First-principles data

crystal	symmetry	theory	result
NdCuSn	P63mc	r2SCAN meta-GGA	avg. Bader charge (Nd) 1.47 e; avg. Bader charge (Cu) -0.55 e; avg. Bader charge (Sn) -0.92 e
tetragonal BiMg4	I4/m	r2SCAN meta-GGA	avg. Im ε_inter for λ from 800 to 2500 nm 59
MnNi2AuN	P4/mmm	r2SCAN meta-GGA	elastic tensor component C11 326 GPa; elastic tensor component C12 155 GPa; elastic tensor component C13 114 GPa; elastic tensor component C33 338 GPa; elastic tensor component C44 66.4 GPa; elastic tensor component C66 69.5 GPa
triclinic C15H16N2O5S	P-1	r2SCAN+rVV10	hole mass 23° off [1−11] 23 m_0; hole mass 24° off [110] 42 m_0
Li2AuGa	F-43m	r2SCAN meta-GGA	E_f -0.5 eV/atom
hexagonal CHf2Sb	P63/mmc	r2SCAN meta-GGA	dNN(Hf–C) 2.31 Å; dNN(Hf–Sb) 2.98 Å
Ta2NiSe7	C2/m	r2SCAN+rVV10	occupation n_3d per Ni atom 8.7; occupied Ni 3d band center relative to the Fermi level -2.51 eV; occupation n_5d per Ta atom 3.8; occupation n_4p per Se atom 4.3; occupied Se 4p band center relative to the Fermi level -3.47 eV
hexagonal Ir6MnW	P-6m2	r2SCAN meta-GGA	E_f -0.3 eV/atom
tetragonal As2CsKMg2	P4mm	r2SCAN+rVV10	me* in the ab plane 0.19 m_0; effective electron mass in the c direction 0.22 m_0
orthorhombic Br2Cs5SbSe4	Amm2	r2SCAN+rVV10	cell volume per atom 45 Å³ per atom
orthorhombic CsHfLiSe3	Cmcm	r2SCAN+rVV10	effective mass of electrons along the crystallographic a axis 0.36 m_0; effective electron mass in the c direction 0.36 m_0
orthorhombic Bi2HfS5	Cmcm	r2SCAN+rVV10	occupation n_6s per Bi atom 1.9; centre of gravity of the occupied Bi 6s states with respect to the top of the valence band -10.10 eV; occupation n_6p per Bi atom 2.1; occupation n_5d per Hf atom 2.6; occupation n_3p per S atom 4.7; centre of gravity of the occupied S 3p states with respect to the top of the valence band -2.53 eV
Fr2KCeF6	Fm-3m	r2SCAN+U	E_f -3.5 eV/atom
orthorhombic Al5GaY6	Cmmm	r2SCAN meta-GGA	unscreened plasma energy of the conduction electrons 3.74 eV; lowest plasmon energy 13.71 eV; −ε1/ε2 at 633 nm 0.06; fraction of incident sunlight absorbed by an opaque specimen 41 %; daylight transmission at 10 nm thickness 16 %; spectral extent of optical hyperbolicity 0.00 eV
tetragonal AsCuOPu	P4/nmm	r2SCAN meta-GGA	net magnetization 1.1 μB/atom
orthorhombic B24LaSr3	Cmmm	r2SCAN meta-GGA	ε2 at 3 eV excluding the intraband (Drude) term 5.5; ε2 at 5 eV excluding the intraband (Drude) term 7.7